First-principles data

1. orthorhombic CuAuSn8 [C222, No. 21]: PBEsol ΔE_f -0.07 eV/atom
2. orthorhombic ScHfIr2 [Cmmm, No. 65]: PBEsol ΔE_f -0.95 eV/atom